Relaxed structures from a DFT study of Ti on Si's site near the interface of SiO2 on Si(001) (model 3)

They can include metastable forms and reference structures, such as a clean host or a free molecule. Learned potentials proposed many of the starting structures, and made any amorphous part.

A periodic cell (H6O69Si132Ti, charge -4), relaxed in r2SCAN:
208
Lattice="10.8886 0 0 0 10.8886 0 0.5359 0.1607 30.0152" pbc="T T T"
O 2.743 8.184 0.19
O 8.351 2.779 0.311
Si 4.402 4.157 0.694
Si 1.595 7.113 0.711
Si 3.85 9.287 0.747
Si 1.339 1.358 0.831
Si 9.139 9.157 0.844
Si 7.286 1.683 0.94
Si 9.473 3.818 0.941
Si 7.474 7.44 0.866
Si 2.791 5.422 1.889
Si 8.358 5.565 2.029
Si 5.559 8.243 1.991
Si 2.815 0.042 2.062
Si 5.671 2.855 2.142
Si 0.058 8.249 2.058
Si 8.288 10.879 2.176
Si 10.926 2.617 2.263
Si 4.201 6.791 3.304
Si 4.222 1.427 3.383
Si 1.495 4.088 3.379
Si 1.444 9.583 3.434
Si 7.003 4.228 3.47
Si 9.704 6.833 3.467
Si 6.822 9.592 3.47
Si 9.605 1.292 3.609
Si 2.858 2.76 4.734
Si 2.851 8.167 4.67
Si 8.258 8.208 4.72
Si 5.521 0.076 4.804
Si 8.274 2.782 4.799
Si 0.165 5.447 4.769
Si 5.548 5.515 4.762
Si 0.132 10.868 4.874
Si 1.501 1.4 6.134
Si 6.908 1.424 6.148
Si 4.21 4.122 6.111
Si 9.679 4.098 6.138
Si 1.522 6.828 6.101
Si 6.922 6.865 6.126
Si 4.168 9.54 6.096
Si 9.611 9.514 6.154
Si 8.293 5.467 7.444
Si 11.011 8.156 7.448
Si 0.133 2.739 7.491
Si 5.555 2.775 7.477
Si 2.862 5.477 7.472
Si 5.552 8.22 7.466
Si 2.832 10.901 7.463
Si 8.273 10.923 7.474
Si 4.196 1.392 8.799
Si 9.644 1.379 8.85
Si 1.502 4.101 8.827
Si 6.944 4.115 8.826
Si 4.216 6.843 8.844
Si 9.664 6.802 8.816
Si 1.46 9.536 8.812
Si 6.904 9.578 8.84
Si 8.285 8.173 10.121
Si 5.537 0.073 10.162
Si 2.868 2.743 10.168
Si 8.282 2.751 10.193
Si 11.022 5.44 10.158
Si 5.597 5.476 10.17
Si 2.828 8.204 10.172
Si 11.004 10.885 10.174
Si 1.509 1.363 11.502
Si 4.25 4.102 11.526
Si 9.674 4.1 11.542
Si 1.499 6.782 11.518
Si 6.963 6.83 11.534
Si 9.619 9.507 11.501
Si 4.172 9.615 11.513
Si 6.867 1.424 11.555
Si 11.053 2.718 12.817
Si 10.955 8.099 12.798
Si 5.566 8.242 12.766
Si 8.213 10.858 12.776
Si 2.914 5.459 12.852
Si 8.32 5.463 12.888
Si 2.839 10.938 12.915
Si 5.552 2.797 12.961
Si 9.607 1.315 14.035
Si 1.423 9.446 14.094
Si 1.577 4.051 14.174
Si 4.271 6.917 14.162
Si 6.867 9.541 14.208
Si 4.183 1.436 14.34
Si 6.973 4.166 14.315
Si 9.666 6.795 14.294
Si 10.867 10.744 15.323
Si 8.381 2.678 15.466
Si 11.113 5.392 15.515
Si 2.811 8.192 15.461
Si 5.758 5.773 15.573
Si 8.248 8.196 15.561
Si 5.571 10.92 15.606
Si 3.048 2.995 15.689
O 1.051 0.843 16.1
Si 10.108 3.659 16.708
Si 7.261 1.152 16.845
Si 4.214 4.653 16.791
Si 1.791 6.569 16.812
Si 4.013 9.636 16.833
Si 9.377 9.755 16.822
Si 0.821 2.027 17.169
O 2.338 2.615 17.194
Si 6.91 7.124 17.176
O 3.014 5.627 17.388
O 8.332 10.907 17.395
H 3.127 10.547 17.617
O 4.995 4.021 18.094
H 9.735 4.027 18.091
O 1.067 7.207 18.145
O 6.726 1.976 18.173
O 9.968 9 18.182
Si 5.397 8.526 18.308
O 0.344 1.29 18.547
Si 6.29 3.393 18.804
O 7.548 4.426 18.858
O 9.551 6.429 18.907
Si 10.602 7.675 18.866
Si 7.969 6.003 19.029
O 6.023 9.786 19.215
O 4.78 7.516 19.485
Si 10.909 1.241 20.105
O 5.82 3.11 20.325
O 9.312 1.158 20.444
O 11.028 8.109 20.381
O 7.706 6.269 20.644
O 4.66 0.762 20.701
Si 5.661 10.381 20.671
O 0.677 10.762 20.707
O 0.623 2.578 20.771
O 3.231 2.92 20.966
Si 4.584 7.654 21.08
Si 4.706 2.315 21.164
Si 10.915 9.409 21.323
O 7.026 10.897 21.362
O 1.606 4.933 21.465
O 3.067 7.223 21.452
O 4.924 9.189 21.507
Si 8.595 0.238 21.577
Si 1.791 3.309 21.597
O 9.335 9.685 21.592
O 5.539 6.679 21.942
Si 7.016 6.049 22.087
Si 2.388 6.053 22.333
O 6.936 4.496 22.567
O 5.175 2.482 22.712
O 0.773 9.136 22.726
O 8.807 0.955 23.005
O 1.617 2.78 23.112
O 3.531 5.236 23.134
O 7.78 6.84 23.275
Si 6.175 3.447 23.548
O 1.446 6.715 23.459
H 2.038 3.233 23.851
Si 0.686 8.06 23.923
O 10.06 7.639 24.184
Si 8.123 1.182 24.447
O 7.202 2.51 24.363
Si 8.62 7.113 24.627
O 5.34 4.283 24.657
Si 3.95 5.101 24.686
O 7.242 10.748 24.807
O 2.736 4.237 25.334
O 4.118 6.558 25.346
O 1.31 8.686 25.253
O 9.316 1.464 25.495
O 8.758 5.753 25.502
O 7.961 8.281 25.519
O 5.454 8.843 25.642
Si 6.942 9.5 25.823
H 2.781 10.657 25.817
O 0.703 2.772 26.154
Si 4.558 7.712 26.406
Si 2.11 9.495 26.413
Si 1.965 3.659 26.649
Si 10.121 2.258 26.656
O 9.283 3.602 27.019
Si 8.915 5.187 27.026
O 3.238 8.455 26.973
O 7.091 10.077 27.309
O 3.009 2.726 27.436
O 5.096 4.363 27.409
O 1.528 4.914 27.544
O 1.075 9.997 27.536
O 5.352 1.653 27.571
O 5.4 6.98 27.579
O 7.504 5.382 27.766
O 10.085 6.039 27.77
O 10.332 1.199 27.853
Si 4.512 2.955 28.008
Si 5.948 5.553 28.144
Ti 6.155 0.263 28.479
Si 0.512 5.576 28.63
Si 11.066 10.835 28.616
O 9.996 9.832 29.283
O 1.309 6.768 29.356
O 4.97 10.157 29.377
H 7.711 7.305 29.454
O 7.22 1.083 29.616
O 4.498 3.157 29.603
O 10.921 4.444 29.656
O 5.739 5.424 29.738
O 1.109 0.513 29.78
H 2.476 2.56 30.01

A periodic cell (H6O69Si132Ti, charge -1, net moment 1 μB), relaxed in r2SCAN:
208
Lattice="10.8886 0 0 0 10.8886 0 0.5359 0.1607 30.0152" pbc="T T T"
O 2.75 8.17 0.21
O 8.352 2.775 0.321
Si 4.395 4.16 0.655
Si 1.588 7.093 0.663
Si 3.862 9.287 0.701
Si 1.305 1.313 0.776
Si 7.454 7.409 0.806
Si 9.134 9.14 0.791
Si 7.279 1.657 0.878
Si 9.482 3.827 0.894
Si 2.79 5.417 1.882
Si 2.813 0.038 2.036
Si 8.343 5.561 2.012
Si 0.063 8.235 2.03
Si 5.563 8.221 1.976
Si 5.664 2.836 2.105
Si 8.292 10.875 2.149
Si 0.053 2.63 2.234
Si 4.205 6.775 3.294
Si 4.226 1.412 3.364
Si 1.493 4.094 3.376
Si 6.99 4.208 3.444
Si 9.704 6.822 3.443
Si 1.441 9.58 3.408
Si 6.826 9.585 3.445
Si 9.625 1.288 3.573
Si 2.86 2.752 4.734
Si 2.848 8.165 4.669
Si 8.264 8.196 4.728
Si 5.526 0.065 4.794
Si 8.284 2.765 4.791
Si 0.162 5.448 4.772
Si 5.551 5.498 4.756
Si 0.135 10.864 4.863
Si 1.503 1.392 6.127
Si 6.912 1.413 6.139
Si 4.212 4.111 6.107
Si 9.678 4.092 6.132
Si 1.521 6.827 6.1
Si 6.921 6.85 6.118
Si 4.169 9.535 6.089
Si 9.619 9.511 6.149
Si 8.293 5.459 7.443
Si 0.136 2.732 7.485
Si 5.56 2.764 7.475
Si 2.863 5.47 7.468
Si 5.552 8.209 7.459
Si 11.014 8.156 7.452
Si 2.836 10.896 7.461
Si 8.279 10.917 7.473
Si 4.197 1.386 8.799
Si 9.649 1.374 8.846
Si 1.506 4.092 8.823
Si 6.945 4.107 8.825
Si 4.217 6.835 8.838
Si 9.664 6.796 8.809
Si 1.468 9.534 8.813
Si 6.907 9.566 8.828
Si 8.285 8.165 10.12
Si 5.541 0.057 10.161
Si 2.869 2.737 10.173
Si 8.287 2.745 10.193
Si 11.022 5.432 10.158
Si 5.594 5.466 10.175
Si 2.835 8.196 10.175
Si 11.012 10.884 10.18
Si 1.513 1.36 11.516
Si 6.876 1.41 11.546
Si 4.246 4.096 11.535
Si 9.675 4.094 11.546
Si 1.5 6.779 11.513
Si 6.963 6.822 11.531
Si 9.622 9.501 11.494
Si 4.184 9.598 11.52
Si 10.959 8.091 12.818
Si 5.575 8.228 12.799
Si 8.214 10.851 12.799
Si 11.055 2.713 12.853
Si 2.906 5.457 12.878
Si 8.321 5.458 12.91
Si 2.846 10.93 12.939
Si 5.563 2.782 12.976
Si 9.598 1.316 14.064
Si 1.429 9.436 14.116
Si 1.564 4.058 14.213
Si 4.276 6.898 14.189
Si 6.885 9.527 14.236
Si 6.972 4.16 14.335
Si 9.668 6.791 14.317
Si 4.202 1.415 14.365
Si 10.884 10.749 15.371
Si 8.379 2.678 15.528
Si 2.815 8.18 15.51
Si 11.104 5.39 15.578
Si 5.76 5.761 15.627
Si 8.267 8.196 15.616
Si 3.052 2.98 15.733
Si 5.582 10.902 15.654
O 1.077 0.869 16.09
Si 10.121 3.64 16.772
Si 4.216 4.634 16.845
Si 7.264 1.141 16.905
Si 1.793 6.564 16.874
Si 4.012 9.631 16.879
Si 9.403 9.754 16.887
Si 0.838 2.004 17.218
O 2.351 2.605 17.232
Si 6.917 7.125 17.217
O 3.015 5.611 17.419
O 8.348 10.903 17.427
H 3.114 10.557 17.626
O 5 3.997 18.126
O 6.723 1.962 18.213
H 9.745 4.007 18.151
O 1.076 7.207 18.192
O 9.985 8.99 18.224
Si 5.399 8.529 18.357
O 0.345 1.216 18.546
O 7.554 4.418 18.844
Si 6.297 3.383 18.853
O 9.556 6.419 18.913
Si 10.609 7.663 18.927
Si 7.979 5.987 19.065
O 6.026 9.795 19.23
O 4.788 7.505 19.503
Si 10.922 1.212 20.122
O 9.324 1.139 20.447
O 5.837 3.112 20.367
O 11.022 8.092 20.435
O 4.668 0.765 20.713
O 0.645 2.573 20.718
O 7.701 6.249 20.659
Si 5.665 10.384 20.7
O 0.692 10.742 20.735
O 3.243 2.927 20.968
Si 4.582 7.648 21.106
Si 4.708 2.313 21.195
O 1.602 4.93 21.447
Si 10.922 9.403 21.375
O 7.036 10.891 21.375
O 3.062 7.22 21.454
O 4.927 9.185 21.517
Si 8.603 0.238 21.596
Si 1.79 3.307 21.579
O 9.343 9.686 21.633
O 5.539 6.671 21.958
Si 7.012 6.036 22.11
Si 2.382 6.042 22.327
O 6.939 4.486 22.589
O 5.173 2.473 22.743
O 0.781 9.129 22.772
O 8.809 0.983 23.01
O 1.586 2.766 23.085
O 3.533 5.221 23.117
O 7.786 6.84 23.277
O 1.449 6.692 23.464
Si 6.175 3.442 23.574
H 2.017 3.204 23.826
Si 0.692 8.03 23.949
O 10.068 7.608 24.212
Si 8.115 1.177 24.45
O 7.195 2.505 24.4
Si 8.621 7.094 24.631
O 5.339 4.291 24.672
Si 3.94 5.092 24.671
O 7.239 10.73 24.784
O 2.731 4.208 25.309
O 1.313 8.639 25.291
O 4.081 6.544 25.351
O 9.297 1.428 25.523
O 8.733 5.725 25.501
O 7.962 8.261 25.531
O 5.448 8.824 25.61
Si 6.936 9.478 25.782
H 2.756 10.653 25.812
O 0.69 2.748 26.143
Si 4.552 7.703 26.386
Si 2.116 9.479 26.416
Si 1.952 3.641 26.612
Si 10.114 2.238 26.654
O 9.286 3.584 27.04
Si 8.901 5.163 27.015
O 3.26 8.466 26.993
O 7.066 10.067 27.28
O 2.986 2.715 27.43
O 5.077 4.357 27.41
O 1.523 4.905 27.509
O 5.335 1.653 27.575
O 5.409 6.977 27.561
O 1.092 9.977 27.565
O 7.501 5.352 27.785
O 10.063 6.031 27.767
O 10.342 1.193 27.872
Si 4.483 2.955 27.994
Si 5.941 5.549 28.116
Ti 6.151 0.256 28.419
Si 0.509 5.569 28.578
Si 11.036 10.796 28.598
O 9.939 9.779 29.23
O 1.304 6.762 29.323
O 4.974 10.153 29.347
H 7.717 7.308 29.387
O 7.251 1.049 29.561
O 4.458 3.154 29.6
O 10.942 4.445 29.636
O 5.724 5.433 29.724
O 0.999 0.409 29.866
H 2.424 2.446 29.868

A periodic cell (H6O69Si132Ti, charge -3, net moment 1 μB), relaxed in r2SCAN:
208
Lattice="10.8886 0 0 0 10.8886 0 0.5359 0.1607 30.0152" pbc="T T T"
O 2.747 8.182 0.201
O 8.35 2.781 0.317
Si 4.401 4.165 0.683
Si 1.593 7.108 0.697
Si 3.854 9.292 0.734
Si 1.325 1.342 0.812
Si 7.467 7.431 0.847
Si 9.137 9.154 0.827
Si 7.284 1.676 0.921
Si 9.477 3.824 0.926
Si 2.792 5.425 1.891
Si 8.354 5.567 2.025
Si 0.059 8.248 2.049
Si 5.562 8.238 1.988
Si 2.814 0.045 2.055
Si 5.669 2.853 2.131
Si 8.292 10.881 2.169
Si 0.043 2.624 2.253
Si 4.204 6.789 3.305
Si 4.224 1.425 3.379
Si 1.494 4.094 3.381
Si 1.443 9.586 3.427
Si 6.999 4.226 3.464
Si 9.706 6.833 3.461
Si 6.824 9.594 3.463
Si 9.614 1.294 3.599
Si 2.859 2.761 4.735
Si 2.85 8.171 4.671
Si 8.261 8.207 4.723
Si 5.523 0.076 4.801
Si 8.279 2.78 4.797
Si 0.165 5.45 4.771
Si 5.55 5.514 4.762
Si 0.133 10.87 4.873
Si 1.502 1.401 6.133
Si 6.91 1.424 6.145
Si 4.211 4.122 6.11
Si 9.68 4.099 6.137
Si 1.523 6.831 6.101
Si 6.923 6.865 6.124
Si 4.168 9.543 6.094
Si 9.614 9.516 6.153
Si 8.295 5.468 7.442
Si 11.012 8.159 7.447
Si 0.135 2.74 7.487
Si 5.557 2.775 7.474
Si 2.864 5.478 7.469
Si 5.552 8.221 7.462
Si 2.834 10.903 7.461
Si 8.276 10.925 7.471
Si 4.197 1.395 8.797
Si 9.646 1.382 8.846
Si 1.505 4.102 8.824
Si 6.946 4.116 8.823
Si 4.217 6.845 8.84
Si 9.664 6.804 8.812
Si 1.464 9.539 8.81
Si 6.906 9.579 8.834
Si 8.286 8.174 10.114
Si 5.539 0.072 10.157
Si 2.869 2.745 10.165
Si 8.284 2.753 10.188
Si 11.023 5.441 10.154
Si 5.597 5.476 10.166
Si 2.83 8.205 10.168
Si 11.007 10.888 10.171
Si 1.511 1.366 11.501
Si 6.871 1.424 11.547
Si 4.249 4.104 11.524
Si 9.675 4.102 11.538
Si 1.501 6.785 11.512
Si 6.963 6.831 11.526
Si 9.62 9.509 11.493
Si 4.176 9.613 11.51
Si 11.054 2.72 12.823
Si 10.957 8.101 12.798
Si 5.57 8.241 12.77
Si 8.214 10.86 12.777
Si 2.912 5.462 12.854
Si 8.32 5.466 12.889
Si 2.841 10.939 12.917
Si 5.556 2.795 12.96
Si 9.604 1.32 14.04
Si 1.425 9.446 14.096
Si 1.572 4.058 14.181
Si 4.274 6.915 14.165
Si 6.875 9.54 14.211
Si 4.19 1.431 14.343
Si 6.973 4.169 14.315
Si 9.666 6.798 14.295
Si 10.873 10.749 15.334
Si 8.379 2.682 15.482
Si 11.11 5.396 15.531
Si 2.813 8.192 15.473
Si 5.757 5.772 15.588
Si 8.255 8.2 15.576
Si 5.575 10.917 15.618
Si 3.048 2.993 15.699
O 1.059 0.854 16.095
Si 10.113 3.656 16.725
Si 4.213 4.649 16.805
Si 1.792 6.571 16.829
Si 4.013 9.638 16.845
Si 9.387 9.759 16.84
Si 7.262 1.152 16.862
Si 0.825 2.024 17.182
O 2.341 2.616 17.202
Si 6.912 7.128 17.186
O 3.014 5.624 17.395
O 8.338 10.91 17.403
H 3.124 10.554 17.618
O 4.995 4.016 18.101
H 9.739 4.026 18.106
O 6.724 1.974 18.184
O 1.07 7.21 18.157
O 9.974 9.001 18.193
Si 5.398 8.531 18.322
O 0.343 1.272 18.545
Si 6.292 3.394 18.816
O 7.55 4.427 18.848
O 9.552 6.43 18.907
Si 10.604 7.675 18.883
Si 7.972 6.002 19.038
O 6.025 9.793 19.218
O 4.785 7.516 19.49
Si 10.913 1.236 20.109
O 5.826 3.116 20.336
O 9.316 1.157 20.445
O 11.026 8.107 20.396
O 7.703 6.264 20.646
O 4.663 0.768 20.702
Si 5.662 10.387 20.678
O 0.681 10.76 20.714
O 0.63 2.58 20.753
O 3.236 2.928 20.968
Si 4.585 7.658 21.088
Si 4.708 2.319 21.172
Si 10.916 9.411 21.337
O 7.028 10.9 21.365
O 1.605 4.937 21.458
O 3.067 7.226 21.452
O 4.925 9.193 21.509
Si 8.597 0.242 21.582
Si 1.79 3.313 21.591
O 9.336 9.69 21.603
O 5.541 6.684 21.949
Si 7.016 6.049 22.093
Si 2.386 6.055 22.33
O 6.937 4.498 22.574
O 5.177 2.482 22.72
O 0.774 9.138 22.738
O 8.808 0.967 23.007
O 1.604 2.782 23.103
O 3.532 5.237 23.128
O 7.788 6.843 23.273
O 1.445 6.712 23.458
Si 6.176 3.449 23.556
H 2.03 3.229 23.843
Si 0.689 8.056 23.93
O 10.064 7.638 24.199
Si 8.119 1.184 24.448
O 7.2 2.512 24.375
Si 8.621 7.111 24.628
O 5.338 4.288 24.661
Si 3.945 5.101 24.681
O 7.239 10.745 24.799
O 2.732 4.229 25.324
O 4.103 6.556 25.349
O 1.317 8.679 25.261
O 9.308 1.454 25.506
O 8.752 5.747 25.5
O 7.957 8.276 25.522
O 5.449 8.84 25.633
Si 6.938 9.496 25.809
H 2.776 10.661 25.823
O 0.699 2.764 26.151
Si 4.554 7.711 26.401
Si 2.113 9.493 26.415
Si 1.96 3.655 26.635
Si 10.118 2.253 26.656
O 9.285 3.599 27.025
Si 8.911 5.183 27.021
O 3.244 8.46 26.983
O 7.081 10.079 27.299
O 3.002 2.726 27.434
O 5.09 4.364 27.411
O 1.525 4.913 27.531
O 1.077 9.991 27.545
O 5.344 1.656 27.582
O 5.403 6.981 27.573
O 7.504 5.375 27.77
O 10.078 6.04 27.768
O 10.334 1.199 27.86
Si 4.5 2.96 28.008
Si 5.947 5.555 28.135
Ti 6.154 0.263 28.461
Si 0.511 5.576 28.613
Si 11.051 10.821 28.61
O 1.309 6.767 29.345
O 9.97 9.813 29.262
H 7.715 7.31 29.431
O 4.971 10.161 29.367
O 7.233 1.07 29.598
O 4.48 3.164 29.606
O 10.927 4.447 29.648
O 5.737 5.431 29.734
O 1.065 0.471 29.814
H 2.453 2.517 29.953

A periodic cell (H6O69Si132Ti, charge -2), relaxed in r2SCAN:
208
Lattice="10.8886 0 0 0 10.8886 0 0.5359 0.1607 30.0152" pbc="T T T"
O 2.749 8.181 0.209
O 8.351 2.785 0.322
Si 4.4 4.171 0.67
Si 1.59 7.106 0.681
Si 3.86 9.296 0.718
Si 1.312 1.332 0.794
Si 7.46 7.425 0.826
Si 9.136 9.153 0.808
Si 7.282 1.671 0.9
Si 9.481 3.833 0.911
Si 2.792 5.426 1.89
Si 2.814 0.048 2.047
Si 8.348 5.571 2.022
Si 0.062 8.247 2.042
Si 5.563 8.235 1.985
Si 5.666 2.85 2.12
Si 0.048 2.634 2.246
Si 8.293 10.884 2.161
Si 4.205 6.787 3.303
Si 4.226 1.424 3.375
Si 1.494 4.1 3.382
Si 1.442 9.59 3.42
Si 6.993 4.224 3.457
Si 9.706 6.834 3.455
Si 6.826 9.596 3.457
Si 9.62 1.297 3.589
Si 2.86 2.762 4.736
Si 2.849 8.175 4.671
Si 8.264 8.208 4.727
Si 5.525 0.077 4.799
Si 8.282 2.778 4.795
Si 0.164 5.454 4.773
Si 5.55 5.513 4.762
Si 0.134 10.873 4.87
Si 1.503 1.403 6.132
Si 6.912 1.426 6.143
Si 4.212 4.123 6.11
Si 9.68 4.1 6.135
Si 1.524 6.835 6.1
Si 6.924 6.865 6.123
Si 4.168 9.545 6.092
Si 9.616 9.519 6.153
Si 8.296 5.469 7.439
Si 11.014 8.163 7.446
Si 8.278 0.039 7.468
Si 0.136 2.742 7.484
Si 5.559 2.776 7.471
Si 2.864 5.479 7.465
Si 5.552 8.222 7.458
Si 2.836 10.905 7.458
Si 4.197 1.397 8.795
Si 9.647 1.385 8.842
Si 1.507 4.102 8.821
Si 6.947 4.117 8.82
Si 4.217 6.847 8.836
Si 9.665 6.806 8.806
Si 1.467 9.541 8.807
Si 6.907 9.579 8.828
Si 11.023 5.442 10.149
Si 8.286 8.176 10.108
Si 5.54 0.07 10.153
Si 2.87 2.746 10.163
Si 8.287 2.755 10.183
Si 5.596 5.476 10.163
Si 2.834 8.207 10.165
Si 11.01 10.891 10.168
Si 1.513 1.369 11.501
Si 6.875 1.423 11.539
Si 4.248 4.105 11.522
Si 9.675 4.104 11.535
Si 1.501 6.788 11.505
Si 6.964 6.833 11.52
Si 9.622 9.51 11.485
Si 4.181 9.611 11.508
Si 11.055 2.723 12.831
Si 10.959 8.101 12.8
Si 5.574 8.24 12.777
Si 8.216 10.861 12.78
Si 2.909 5.465 12.859
Si 8.321 5.468 12.891
Si 2.844 10.941 12.921
Si 5.56 2.794 12.96
Si 9.601 1.324 14.045
Si 1.428 9.447 14.099
Si 1.568 4.065 14.191
Si 4.276 6.912 14.17
Si 6.883 9.538 14.216
Si 4.197 1.428 14.347
Si 6.973 4.171 14.317
Si 9.667 6.801 14.298
Si 10.88 10.755 15.349
Si 8.379 2.686 15.501
Si 2.814 8.191 15.487
Si 11.107 5.4 15.551
Si 5.759 5.771 15.604
Si 8.261 8.204 15.593
Si 5.581 10.915 15.631
Si 3.05 2.991 15.712
O 1.069 0.866 16.091
Si 10.117 3.653 16.745
Si 4.214 4.646 16.821
Si 1.792 6.573 16.848
Si 7.264 1.152 16.88
Si 4.014 9.641 16.856
Si 9.395 9.762 16.86
Si 0.832 2.018 17.198
O 2.346 2.616 17.213
Si 6.914 7.132 17.199
O 3.014 5.622 17.403
O 8.344 10.913 17.412
H 3.121 10.562 17.616
O 4.997 4.011 18.11
H 9.742 4.021 18.126
O 6.724 1.974 18.196
O 1.073 7.214 18.172
O 9.98 9.001 18.206
Si 5.398 8.536 18.335
O 0.345 1.249 18.544
Si 6.294 3.394 18.832
O 7.551 4.429 18.844
O 9.554 6.43 18.907
Si 10.607 7.675 18.903
Si 7.976 6 19.051
O 6.026 9.799 19.221
O 4.782 7.518 19.491
Si 10.918 1.229 20.114
O 5.831 3.119 20.349
O 9.32 1.152 20.444
O 11.023 8.105 20.413
O 4.666 0.771 20.704
O 0.638 2.581 20.734
O 7.706 6.26 20.654
Si 5.665 10.39 20.687
O 0.687 10.755 20.724
O 3.24 2.932 20.968
Si 4.581 7.658 21.092
Si 4.709 2.32 21.182
Si 10.92 9.412 21.356
O 7.032 10.9 21.368
O 1.604 4.938 21.452
O 3.063 7.229 21.451
O 4.926 9.193 21.51
Si 8.6 0.245 21.588
Si 1.79 3.314 21.584
O 9.341 9.693 21.619
O 5.538 6.678 21.943
Si 7.011 6.046 22.099
Si 2.385 6.053 22.327
O 6.936 4.496 22.58
O 5.177 2.479 22.729
O 0.78 9.137 22.755
O 8.809 0.981 23.007
O 1.596 2.778 23.093
O 3.534 5.234 23.12
O 7.775 6.847 23.278
O 1.451 6.707 23.463
Si 6.175 3.449 23.564
H 2.026 3.221 23.834
Si 0.688 8.045 23.937
O 10.062 7.621 24.19
Si 8.118 1.186 24.448
O 7.198 2.514 24.387
Si 8.618 7.107 24.627
O 5.337 4.291 24.666
Si 3.943 5.101 24.674
O 7.239 10.743 24.789
O 2.73 4.225 25.316
O 4.095 6.554 25.348
O 1.3 8.658 25.281
O 9.303 1.445 25.515
O 8.742 5.742 25.5
O 7.965 8.277 25.526
O 5.452 8.836 25.62
Si 6.939 9.493 25.794
H 2.758 10.657 25.807
O 0.693 2.764 26.145
Si 4.554 7.713 26.391
Si 2.109 9.488 26.413
Si 1.956 3.655 26.623
Si 10.116 2.252 26.654
O 9.284 3.597 27.032
Si 8.906 5.178 27.017
O 3.251 8.467 26.982
O 7.075 10.08 27.288
O 2.994 2.727 27.431
O 5.083 4.367 27.411
O 1.524 4.916 27.519
O 5.338 1.661 27.581
O 5.406 6.986 27.566
O 1.086 9.99 27.557
O 7.502 5.369 27.777
O 10.07 6.041 27.768
O 10.34 1.202 27.865
Si 4.49 2.965 28.002
Si 5.944 5.559 28.125
Ti 6.153 0.266 28.439
Si 0.51 5.579 28.595
Si 11.041 10.812 28.604
O 9.951 9.8 29.244
O 1.307 6.771 29.334
H 7.718 7.317 29.407
O 4.974 10.162 29.357
O 7.244 1.066 29.578
O 4.467 3.169 29.604
O 10.935 4.452 29.642
O 5.731 5.44 29.728
O 1.025 0.442 29.846
H 2.433 2.483 29.904
